tetragonal BaTiO3 [P4mm], Mn on Ba's site by r2SCAN (remark: the perfect host is probably unstable at 0 K) → Bader charge of the Mn atom (defect charge +2) 1.82 e, Bader charge of the Mn atom (defect charge +1) 1.71 e